r2SCAN+rVV10 predicts that Im-3m lithium(110) grown on Pnma SRO(010), coincidence cell 3 has a work of separation of 3.56 J/m², a shortest film–substrate distance of 1.79 Å and a V_CPD of -1.48 eV. r2SCAN+rVV10 predicts that Pm-3m TiRu(110) grown on Fm-3m sodium fluoride (100), coincidence cell 2 (remark: this method failed a lab check: work of separation) has a work of separation of 0.672 J/m². r2SCAN with HSE06 band edges gives RhSi on Ge(001) an n-SBH of 0.635 eV and a p-SBH of 0.0172 eV. DFT (r2SCAN) gives the titanium monosilicide/gallium arsenide (001) interface an interfacial energy per unit area (γ_int) of 0.953 J/m². r2SCAN+rVV10 with HSE06 band edges gives a Fd-3m germanium(111)/Cccm SrGa2Te4(110) stack, coincidence cell 2 a hole barrier from Ge into SrGa2Te4 of 1.02 eV and an electron barrier from SrGa2Te4 into Ge of 0.839 eV. HSE06 + SOC gives the junction between In0.375Al0.375Ga0.25As0.0625P0.6875Sb0.25 and indium phosphide (substrate: InP(110)) a hole barrier from In0.375Al0.375Ga0.25As0.0625P0.6875Sb0.25 into InP of 0.507 eV and a computed band gap Eg of InP of 1.38 eV. r2SCAN+rVV10 with HSE06 band edges gives a Pm-3m Ca3PN(100)/P4/nmm barium hydride chloride (001) stack a hole barrier from Ca3PN into BaHCl of 2.69 eV and an electron barrier from BaHCl into Ca3PN of -0.120 eV. r2SCAN+rVV10 predicts that Pnnm ruthenium diphosphide (001) grown on P21 HZO(102) [ferroelectric hafnia (210)], coincidence cell 3 has a work of separation of 1.37 J/m², a shortest film–substrate distance of 1.72 Å and an interfacial dipole shift of 1.47 eV. r2SCAN+rVV10 predicts that P21/m hafnium triselenide (001) grown on Fm-3m calcium fluoride (110) has a work of separation of 0.324 J/m², a shortest film–substrate distance of 3.15 Å and an interfacial dipole shift of -0.0299 eV. r2SCAN+rVV10 gives InGa2N3 (Cmc21, orthorhombic) a formation energy per atom of -0.52 eV per atom. r2SCAN+rVV10 predicts that Ta(110) on HfO2(101) (tetragonal zirconia structure) has an equilibrium interfacial distance d0 of 1.30 Å. r2SCAN+rVV10 predicts that Fm-3m potassium telluride (110) grown on I4/mmm Sr3Ti2O7(001) has a work of separation of 0.415 J/m², a shortest film–substrate distance of 2.80 Å and an interfacial dipole shift of 0.717 eV.